CuTiO3 (P-1) by r2SCAN+U => largest atomic moment 0.66 μB, magnetisation 0.00 T